low-density amorphous InGaZnO4 (4.75 g/cm³), O atom (neighbours Ga at 1.84 Å (which has 4 O), Zn at 1.94 Å (4 O), In at 2.12 Å (5 O)), defect-free, melt-quenched sample 8
functional: LAK ΔSCF on r2SCAN geometries
remark: not checked against measurements; a learned potential made the glass
O 1s core-level binding energy shift relative to the O average in the defect-free film: -0.19 eV